Computed values

r2SCAN run on CaF2 (Fm-3m), fluorite-type structure, in tension along [110], other stresses relaxed finished: Ca-F bond length (most elongated bond of this type) under a tensile strain of 0% = 2.353 Å, Ca-F bond length (most elongated bond of this type) under a tensile strain of 1% = 2.365 Å, Ca-F bond length (most elongated bond of this type) under a tensile strain of 2.5% = 2.383 Å, Ca-F bond length (most elongated bond of this type) under a tensile strain of 5% = 2.416 Å, Ca-F bond length (most elongated bond of this type) under a tensile strain of 7.5% = 2.451 Å, Ca-F bond length (most elongated bond of this type) under a tensile strain of 10% = 2.488 Å